Simulation summary

formula, space group, method, result
ZrTiCr2Ge2, Pmn21, r²SCAN, D_calc 6.60 g cm⁻³; formation energy with respect to competing phases 51 meV/atom; energy of cohesion 4.68 eV per atom; N(E_F) 0.54 per eV per atom
La2I3Br2, P21/m, r²SCAN+D4, D_calc 5.24 g cm⁻³; formation energy with respect to competing phases -4 meV/atom
LaPdCu2, Pmma, "a learned potential, quasi-harmonic to first order, on a structure that the potential relaxed and DFT didn't", MLIP-predicted c-axis CTE at 300 K 17.6 ppm/K
FePt, Imma, r²SCAN with spin-orbit coupling in second variation, r2SCAN orbital moment on the atom with the largest magnetic moment 0.063 Bohr magnetons